Computed values

transition-state theory on r²SCAN+rVV10 (no better than guessing on published processes) gives the initial uptake of tetrakis(dimethylamido)hafnium with no inhibitor on bare W(110) versus aminated monoclinic HfO2(001), with 3.8 bridging NH2 and 3.8 bridging OH per nm² (precursor at 10 Pa) (remark: this method missed its lab check on sticking probabilities; first steps on ideal surfaces, not a film's selectivity; the slab has a lower form; this approach missed its lab check on selectivity; uptake on W(110) may be too high) a log10 of the uptake rate on W(110) over that on nitrided HfO2 (150 °C) of 0.0, a log10 of the uptake rate on W(110) over that on nitrided HfO2 (250 °C) of 0.0 and a log10 of the uptake rate on W(110) over that on nitrided HfO2 (350 °C) of 0.3.